Calculated properties

With ωB97X-D3(BJ), we obtain for the gas-phase RhH₂Cl + AlH₃ ligand-exchange product complex before dissociation into RhH₃ and AlH₂Cl (singlet) a Rh-Cl distance (bond that the reaction breaks) of 3.82 Å, a Rh-Cl Mayer bond order (bond that the reaction breaks) of 0.02, a Al-H distance (bond that the reaction breaks) of 2.14 Å, a Al-H Mayer bond order (bond that the reaction breaks) of 0.15, a Rh-H distance (bond that the reaction forms) of 1.52 Å and a Rh-H Mayer bond order (bond that the reaction forms) of 0.81. With ωB97X-D3(BJ), we obtain for the reactant adduct in the vapor-phase protolysis step RhClF₂ + HF → RhF₃ + HCl (triplet) a Rh-Cl distance (bond that the reaction breaks) of 2.18 Å, a Rh-Cl Mayer bond order (bond that the reaction breaks) of 1.10, a H-F distance (bond that the reaction breaks) of 0.94 Å, a H-F Mayer bond order (bond that the reaction breaks) of 0.90, a Rh-F distance (bond that the reaction forms) of 2.29 Å and a Rh-F Mayer bond order (bond that the reaction forms) of 0.20. With ωB97X-D3(BJ), we obtain for the gas-phase RhH₂Cl + SiH₄ ligand-exchange product complex before dissociation into RhH₃ and SiH₃Cl (singlet) a Rh-Cl distance (bond that the reaction breaks) of 3.94 Å, a Rh-Cl Mayer bond order (bond that the reaction breaks) of 0.02, a Si-H distance (bond that the reaction breaks) of 2.60 Å, a Si-H Mayer bond order (bond that the reaction breaks) of 0.04, a Rh-H distance (bond that the reaction forms) of 1.51 Å and a Rh-H Mayer bond order (bond that the reaction forms) of 0.92.